[SCAN] Hf2CN4 [P-3m1]: hole mass (harmonic mean over directions) = 1.298 m_e
[r2SCAN] Sr2ZnPAs [P21/m]: hole mass (harmonic mean over directions) = 0.221 m_e
[HSE06] NaInSTe [Cc] (remark: doubtful): hole mass (harmonic mean over directions) = 1.011 m_e
[SCAN] Rb2InAlS4 [P2/m]: hole mass (harmonic mean over directions) = 0.771 m_e